We ran rVV10 on SnGeIn₄Te₈ (space group C2/m) and found that its incompressibility is 34 GPa. When AuKTe₂ (space group P4/mbm) is calculated with PET-OMAD-S (machine-learned potential), the incompressibility is 21 GPa. When Ga₅InP₂As₄ (space group Pm) is calculated with r2SCAN, the incompressibility is 74 GPa. We ran PBEsol on ZnCu₃Au₁₂ (space group P4/mmm) and found that its incompressibility is 168 GPa. When Bi₅Sn₂Ba₄ (space group P2/m) is calculated with PBEsol, the incompressibility is 36 GPa. We ran PBEsol on Hg₂MgSe₃ (space group Cm) and found that its incompressibility is 49 GPa. When Ba3LaSr4Zn2 (space group Amm2) is calculated with SevenNet-l3i5 (machine-learned potential), the incompressibility is 14 GPa. When NiRu₂Y₃ (space group P4/mmm) is calculated with r2SCAN, the incompressibility is 107 GPa.